Computed values

When W on Zn's site in MgZnSe2 (P-4m2) (an ordered alloy) is calculated with HSE06, the zero phonon line (electron capture at charge +2) is 1.62 eV, the relaxation energy (electron capture at charge +2) is 0.43 eV, the mean phonon energy (electron capture at charge +2) is 27 meV, the lower bound on the Huang Rhys factor (electron capture at charge +2) is 15.7, the classical barrier to nonradiative capture (electron capture at charge +2) is 0.82 eV and the emission peak if radiative (electron capture at charge +2) is 1.19 eV.

When a Rh atom occupying an Al lattice site (RhAl) in Y3Al5O12 garnet (substitutional site 16a, coordination number 6 with O ligands, mean bond length at the site 1.92 Å) is calculated with r²SCAN with HSE06 band edges, the zero phonon line (electron capture at charge +1) is 4.16 eV, the relaxation energy (electron capture at charge +1) is 0.84 eV, the mean phonon energy (electron capture at charge +1) is 80 meV, the lower bound on the Huang Rhys factor (electron capture at charge +1) is 10.4, the classical barrier to nonradiative capture (electron capture at charge +1) is 3.32 eV and the emission width at 300 K (electron capture at charge +1) is 0.64 eV.

When a Ni interstitial (Ni_i) in zincblende ZnS (F-43m) is calculated with HSE06 (remark: a lower state may be missing; this method missed its lab check on levels), the zero phonon line (hole capture at charge 0) is 2.27 eV, the relaxation energy (hole capture at charge 0) is 0.49 eV, the mean phonon energy (hole capture at charge 0) is 23 meV, the lower bound on the Huang Rhys factor (hole capture at charge 0) is 21.6, the classical barrier to nonradiative capture (hole capture at charge 0) is 1.62 eV and the emission peak if radiative (hole capture at charge 0) is 1.78 eV.

We ran DD-RSH-CAM on a Pt interstitial (Pt_i) in MgAl2O4 spinel (Fd-3m) (remark: a lower state may be missing; this method missed its lab check on levels) and found that its zero phonon line (electron capture at charge +2) is 4.66 eV, its relaxation energy (electron capture at charge +2) is 2.67 eV, its mean phonon energy (electron capture at charge +2) is 63 meV, its lower bound on the Huang Rhys factor (electron capture at charge +2) is 42.1, its classical barrier to nonradiative capture (electron capture at charge +2) is 0.37 eV and its emission peak if radiative (electron capture at charge +2) is 2.00 eV.

When an Au atom occupying a Mg lattice site (AuMg) in ordered Mg0.125Zn0.875Se (F-43m) (ordered phase of the alloy) is calculated with DD-RSH-CAM (remark: this method missed its lab check on levels), the zero phonon line (electron capture at charge 0) is 2.02 eV, the relaxation energy (electron capture at charge 0) is 0.24 eV, the mean phonon energy (electron capture at charge 0) is 24 meV, the lower bound on the Huang Rhys factor (electron capture at charge 0) is 9.9, the classical barrier to nonradiative capture (electron capture at charge 0) is 3.31 eV and the emission peak if radiative (electron capture at charge 0) is 1.78 eV.

When Rh on Zr's site in ZrSiO4 (I41/amd) is calculated with r²SCAN with HSE06 band edges, the zero phonon line (electron capture at charge 0) is 4.41 eV, the relaxation energy (electron capture at charge 0) is 0.72 eV, the mean phonon energy (electron capture at charge 0) is 94 meV, the lower bound on the Huang Rhys factor (electron capture at charge 0) is 7.6, the classical barrier to nonradiative capture (electron capture at charge 0) is 4.76 eV and the emission width at 300 K (electron capture at charge 0) is 0.63 eV.

We ran r²SCAN with HSE06 band edges on an Ar interstitial (Ar_i) in ordered Ga0.125Al0.875N (Cm) (ordered phase of the alloy) (remark: the carriers may be the host's own; a lower state may be missing) and found that its zero phonon line (electron capture at charge +1) is 3.80 eV, its relaxation energy (electron capture at charge +1) is 1.06 eV, its mean phonon energy (electron capture at charge +1) is 80 meV, its lower bound on the Huang Rhys factor (electron capture at charge +1) is 13.1, its classical barrier to nonradiative capture (electron capture at charge +1) is 1.79 eV and its emission width at 300 K (electron capture at charge +1) is 0.72 eV.

We ran r²SCAN with HSE06 band edges on Pd on Zr's site in HfZrO4 (P21) (an ordered alloy) and found that its zero phonon line (electron capture at charge -1) is 2.88 eV, its relaxation energy (electron capture at charge -1) is 1.14 eV, its mean phonon energy (electron capture at charge -1) is 53 meV, its lower bound on the Huang Rhys factor (electron capture at charge -1) is 21.6, its classical barrier to nonradiative capture (electron capture at charge -1) is 0.66 eV and its emission width at 300 K (electron capture at charge -1) is 0.66 eV.

When a W atom occupying a Ga lattice site (WGa) in ordered Ga0.25Al0.75P (P-43m) (ordered phase of the alloy) is calculated with DD-RSH-CAM, the zero phonon line (hole capture at charge 0) is 1.61 eV, the relaxation energy (hole capture at charge 0) is 0.19 eV, the mean phonon energy (hole capture at charge 0) is 43 meV, the lower bound on the Huang Rhys factor (hole capture at charge 0) is 4.4, the classical barrier to nonradiative capture (hole capture at charge 0) is 2.73 eV and the emission peak if radiative (hole capture at charge 0) is 1.43 eV.

When a Rh atom occupying a Mo lattice site (RhMo) in 2H-MoSe2 is calculated with r²SCAN+rVV10 with HSE06 band edges, the zero phonon line (electron capture at charge +1) is 0.88 eV, the relaxation energy (electron capture at charge +1) is 0.07 eV and the emission width at 300 K (electron capture at charge +1) is 0.14 eV.

When an Au atom occupying a Mo lattice site (AuMo) in 2H-MoS2 (P63/mmc) is calculated with DD-RSH-CAM, the zero phonon line (electron capture at charge 0) is 0.70 eV and the emission peak if radiative (electron capture at charge 0) is 0.66 eV.

We ran DD-RSH-CAM on a Re atom occupying an Al lattice site (ReAl) in ordered In0.25Al0.75As (P-43m) (ordered phase of the alloy) and found that its zero phonon line (electron capture at charge +1) is 1.48 eV, its relaxation energy (electron capture at charge +1) is 0.09 eV, its emission peak if radiative (electron capture at charge +1) is 1.39 eV and its emission width at 300 K (electron capture at charge +1) is 0.16 eV.

We ran r²SCAN+rVV10 with HSE06 band edges on Ag on Al's site in Al2SbAs (P-4m2) (an ordered alloy) (remark: a charge may not be stable) and found that its zero phonon line (hole capture at charge -2) is 1.09 eV, its relaxation energy (hole capture at charge -2) is 0.12 eV, its mean phonon energy (hole capture at charge -2) is 35 meV, its lower bound on the Huang Rhys factor (hole capture at charge -2) is 3.4, its classical barrier to nonradiative capture (hole capture at charge -2) is 1.93 eV and its emission width at 300 K (hole capture at charge -2) is 0.20 eV.

We ran HSE06 on a Ge atom occupying a S lattice site (GeS) in ordered ZnSe0.25S0.75 (P-43m) (ordered phase of the alloy) and found that its zero phonon line (hole capture at charge -1) is 1.88 eV, its relaxation energy (hole capture at charge -1) is 0.47 eV, its mean phonon energy (hole capture at charge -1) is 23 meV, its lower bound on the Huang Rhys factor (hole capture at charge -1) is 20.8, its classical barrier to nonradiative capture (hole capture at charge -1) is 1.04 eV and its emission peak if radiative (hole capture at charge -1) is 1.40 eV.

We ran r²SCAN with HSE06 band edges on a Sr atom occupying a B lattice site (SrB) in cubic BAs (F-43m) (remark: this method missed its lab check on levels) and found that its zero phonon line (hole capture at charge -1) is 1.00 eV.

When a Ta interstitial (Ta_i) in rhombohedral BaTiO3 is calculated with r²SCAN with HSE06 band edges (remark: a lower state may be missing; an unsure finite-size correction; the guest may have taken a host atom's site), the zero phonon line (electron capture at charge +5) is 2.31 eV.

When a Cr interstitial (Cr_i) in orthorhombic Sb2Se3 is calculated with HSE06 (remark: a lower state may be missing; this method missed its lab check on levels), the zero phonon line (electron capture at charge +3) is 0.81 eV, the relaxation energy (electron capture at charge +3) is 0.39 eV, the mean phonon energy (electron capture at charge +3) is 14 meV, the lower bound on the Huang Rhys factor (electron capture at charge +3) is 27.0, the classical barrier to nonradiative capture (electron capture at charge +3) is 0.11 eV and the emission peak if radiative (electron capture at charge +3) is 0.42 eV.

We ran r²SCAN with HSE06 band edges on a Ni atom occupying a Nb lattice site (NiNb) in ferroelectric LiNbO3 (remark: a charge may not be stable; this method missed its lab check on levels) and found that its zero phonon line (electron capture at charge -2) is 2.75 eV, its relaxation energy (electron capture at charge -2) is 1.01 eV, its mean phonon energy (electron capture at charge -2) is 79 meV, its lower bound on the Huang Rhys factor (electron capture at charge -2) is 12.8, its classical barrier to nonradiative capture (electron capture at charge -2) is 0.75 eV and its emission width at 300 K (electron capture at charge -2) is 0.70 eV.

We ran r²SCAN with HSE06 band edges on a Ti atom occupying an Al lattice site (TiAl) in rhombohedral perovskite LaAlO3 (remark: this method missed its lab check on levels) and found that its zero phonon line (hole capture at charge 0) is 4.32 eV, its relaxation energy (hole capture at charge 0) is 1.04 eV, its mean phonon energy (hole capture at charge 0) is 79 meV, its lower bound on the Huang Rhys factor (hole capture at charge 0) is 13.1, its classical barrier to nonradiative capture (hole capture at charge 0) is 2.59 eV and its emission width at 300 K (hole capture at charge 0) is 0.71 eV.

When a Cr atom occupying a W lattice site (CrW) in 2H-WSe2 is calculated with HSE06 (remark: this method missed its lab check on levels), the zero phonon line (hole capture at charge -1) is 0.95 eV, the relaxation energy (hole capture at charge -1) is 0.10 eV, the mean phonon energy (hole capture at charge -1) is 19 meV, the lower bound on the Huang Rhys factor (hole capture at charge -1) is 5.4, the classical barrier to nonradiative capture (hole capture at charge -1) is 1.71 eV and the emission peak if radiative (hole capture at charge -1) is 0.85 eV.

We ran HSE06 on a Co atom occupying a Ge lattice site (CoGe) in hexagonal GeO2 (remark: this method missed its lab check on levels) and found that its zero phonon line (electron capture at charge 0) is 2.82 eV, its relaxation energy (electron capture at charge 0) is 0.92 eV, its mean phonon energy (electron capture at charge 0) is 93 meV, its lower bound on the Huang Rhys factor (electron capture at charge 0) is 9.8, its classical barrier to nonradiative capture (electron capture at charge 0) is 1.00 eV and its emission peak if radiative (electron capture at charge 0) is 1.91 eV.

When W on Zn's site in MgZnO2 (Pmc21) (an ordered alloy) is calculated with HSE06, the zero phonon line (hole capture at charge +2) is 2.02 eV, the relaxation energy (hole capture at charge +2) is 1.13 eV, the mean phonon energy (hole capture at charge +2) is 76 meV, the lower bound on the Huang Rhys factor (hole capture at charge +2) is 14.8, the classical barrier to nonradiative capture (hole capture at charge +2) is 0.17 eV and the emission peak if radiative (hole capture at charge +2) is 0.88 eV.

We ran DD-RSH-CAM on N on Se's site in Ge4Se3S (P-1) (an ordered alloy, on the 2i site with 3 Ge neighbours at a mean 2.56 Å) (remark: may be too deep; a lower state may be missing; this method missed its lab check on levels) and found that its zero phonon line (electron capture at charge 0) is 1.26 eV, its relaxation energy (electron capture at charge 0) is 0.25 eV, its mean phonon energy (electron capture at charge 0) is 35 meV, its lower bound on the Huang Rhys factor (electron capture at charge 0) is 7.2, its classical barrier to nonradiative capture (electron capture at charge 0) is 0.99 eV and its emission peak if radiative (electron capture at charge 0) is 1.00 eV.

We ran r²SCAN+rVV10 with HSE06 band edges on an Au atom occupying an Al lattice site (AuAl) in B3 AlSb and found that its zero phonon line (hole capture at charge -2) is 1.00 eV, its relaxation energy (hole capture at charge -2) is 0.10 eV, its mean phonon energy (hole capture at charge -2) is 30 meV, its lower bound on the Huang Rhys factor (hole capture at charge -2) is 3.4, its classical barrier to nonradiative capture (hole capture at charge -2) is 1.99 eV and its emission width at 300 K (hole capture at charge -2) is 0.18 eV.

We ran HSE06 on a Ru atom occupying a Pb lattice site (RuPb) in clausthalite (PbSe) (remark: this method missed its lab check on levels) and found that its zero phonon line (hole capture at charge 0) is 0.41 eV, its relaxation energy (hole capture at charge 0) is 0.16 eV, its emission peak if radiative (hole capture at charge 0) is 0.26 eV and its emission width at 300 K (hole capture at charge 0) is 0.21 eV.

We ran DD-RSH-CAM on a Mo interstitial (Mo_i) in ordered Ga0.75Al0.25P (P-43m) (ordered phase of the alloy) (remark: a lower state may be missing; this method missed its lab check on levels) and found that its zero phonon line (electron capture at charge +1) is 1.19 eV, its relaxation energy (electron capture at charge +1) is 0.17 eV, its mean phonon energy (electron capture at charge +1) is 32 meV, its lower bound on the Huang Rhys factor (electron capture at charge +1) is 5.2, its classical barrier to nonradiative capture (electron capture at charge +1) is 1.59 eV and its emission peak if radiative (electron capture at charge +1) is 1.03 eV.

When a N interstitial (N_i) in luzonite Ga0.75Al0.25As (P-43m) (ordered phase of the alloy) is calculated with HSE06 (remark: a lower state may be missing; this method missed its lab check on levels), the zero phonon line (electron capture at charge 0) is 0.86 eV, the relaxation energy (electron capture at charge 0) is 0.54 eV, the mean phonon energy (electron capture at charge 0) is 29 meV, the lower bound on the Huang Rhys factor (electron capture at charge 0) is 18.5 and the classical barrier to nonradiative capture (electron capture at charge 0) is 0.05 eV.

When a Bi atom occupying a Zn lattice site (BiZn) in ZnTe (F-43m) is calculated with DD-RSH-CAM, the zero phonon line (hole capture at charge 0) is 1.64 eV, the relaxation energy (hole capture at charge 0) is 0.40 eV, the mean phonon energy (hole capture at charge 0) is 11 meV, the lower bound on the Huang Rhys factor (hole capture at charge 0) is 36.3, the classical barrier to nonradiative capture (hole capture at charge 0) is 0.96 eV and the emission peak if radiative (hole capture at charge 0) is 1.24 eV.

When a Ba atom occupying a Ga lattice site (BaGa) in ordered Ga0.875Al0.125As (F-43m) (ordered alloy, 24g, As×4 at 2.46 Å on average) is calculated with HSE06 (remark: not checked against measurements), the zero phonon line (electron capture at charge 0) is 0.81 eV, the relaxation energy (electron capture at charge 0) is 0.33 eV, the mean phonon energy (electron capture at charge 0) is 16 meV, the lower bound on the Huang Rhys factor (electron capture at charge 0) is 20.9, the classical barrier to nonradiative capture (electron capture at charge 0) is 0.17 eV and the emission peak if radiative (electron capture at charge 0) is 0.48 eV.

When a K atom occupying an Al lattice site (KAl) in ordered AlSb0.75As0.25 (P-43m) (ordered phase of the alloy) is calculated with r²SCAN+rVV10 with HSE06 band edges, the zero phonon line (electron capture at charge 0) is 0.91 eV, the relaxation energy (electron capture at charge 0) is 0.37 eV, the mean phonon energy (electron capture at charge 0) is 14 meV, the classical barrier to nonradiative capture (electron capture at charge 0) is 0.21 eV and the emission width at 300 K (electron capture at charge 0) is 0.33 eV.

When a vanadium atom occupying a Ti lattice site in cubic SrTiO3 is calculated with HSE06 (remark: this method missed its lab check on levels), the zero phonon line (hole capture at charge 0) is 1.73 eV, the relaxation energy (hole capture at charge 0) is 0.99 eV, the mean phonon energy (hole capture at charge 0) is 84 meV, the lower bound on the Huang Rhys factor (hole capture at charge 0) is 11.7, the classical barrier to nonradiative capture (hole capture at charge 0) is 0.14 eV and the emission peak if radiative (hole capture at charge 0) is 0.75 eV.

We ran DD-RSH-CAM on a Mo atom occupying an In lattice site (MoIn) in ordered In0.5Al0.5P (P-4m2) and found that its zero phonon line (electron capture at charge +1) is 1.27 eV, its relaxation energy (electron capture at charge +1) is 0.25 eV, its mean phonon energy (electron capture at charge +1) is 36 meV, its lower bound on the Huang Rhys factor (electron capture at charge +1) is 7.1, its classical barrier to nonradiative capture (electron capture at charge +1) is 1.01 eV and its emission peak if radiative (electron capture at charge +1) is 1.01 eV.